Simulation summary

## B2 RuV in Pm-3m, cubic
r2SCAN results
largest local moment: 0.93 Bohr magnetons
saturation magnetic polarisation Js: 0.35 T
Fermi-level spin polarization magnitude: 70 %

## cubic MnCoLa2O6
PBE results
heat of formation: -2.4 eV atom⁻¹

## orthorhombic FeMg2H4 in Cmcm, orthorhombic
HSE06 results
theoretical direct band gap: 2.43 eV

## cubic RbF3 in P213, cubic
r2SCAN results
heat of formation: -1.6 eV atom⁻¹